Calculated properties

* Cd5ZnS4Se2 (Pmm2): BEEF-vdW calculated lowest direct bandgap 0.856 eV
* Nb2Mo3 (C2/m): PET-OMat-S (machine-learned potential) formation energy -0.07 eV per atom
* Zn2SnSiO6 (R3), +3.6% biaxial strain in the (11-20) plane: DFT-r2SCAN (remark: without LO-TO splitting) highest-frequency Γ mode without LO–TO splitting 731 cm^-1
* MgIr4Zn2Ga (P4/mmm): BLYP mean atomic volume 15.0 Å³ per atom